Computed values

r²SCAN with the RPA's correction gives a neutral nitrogen vacancy ($\mathrm{V_{N}}$) in rock-salt yttrium nitride a formation energy of a neutral N vacancy including the random phase approximation correction of 2.81 eV.

r²SCAN with the RPA's correction predicts that a neutral nitrogen vacancy ($\mathrm{V_{N}}$) in orthorhombic beryllium silicon nitride [#33] has a formation energy of a neutral N vacancy including the random phase approximation correction of 6.35 eV.

r²SCAN with the RPA's correction gives a neutral N vacancy in MgZrN2 [R-3m] a formation energy of a neutral N vacancy including the random phase approximation correction of 3.69 eV.